First-principles data

Formula, Symmetry, Theory, Result
NiCu4Al5 intermetallic, "P4/mmm, tetragonal", DFT-HSE06, density of states within about 0.2 eV of the Fermi energy 0.159 states/eV per atom
Ru5Co intermetallic, "P4/mmm, tetragonal", DFT-r2SCAN, density of states within about 0.4 eV of the Fermi energy 1.095 states/eV per atom; highest Γ-point phonon frequency of the simulation cell 257.7 cm⁻¹